First-principles data

When CsCdPO4 in P21 is calculated with r2SCAN, the maximum longitudinal piezoelectric stress coefficient is 0.27 C/m2, the maximum longitudinal piezoelectric strain coefficient is 6.9 pC/N, the highest piezoelectric d constant for shear deformation is 14.7 pC/N, the highest longitudinal piezoelectric coefficient g is 91.4 mV m/N, the highest thickness coupling coefficient k_t² is 1.4 % and the max. thickness-shear k² is 3.2 %. We ran PBEsol+U on magnesium ruthenium oxide (MgRuO<sub>4</sub>) in P2/c and found that its static k value is 25.5.